DFT results

- monoclinic hafnium dioxide, La-S pair (La_Hf–S_O): hybrid DFT (HSE06) (remark: a level of La_Hf–S_O may be missing) pair binding energy for La_Hf^{-1} + S_O^{+2} ⇌ (La_Hf–S_O)^{+1} (positive = bound) 0.99 eV, pair binding energy for La_Hf^{-1} + S_O^{0} ⇌ (La_Hf–S_O)^{-1} (positive = bound) 0.44 eV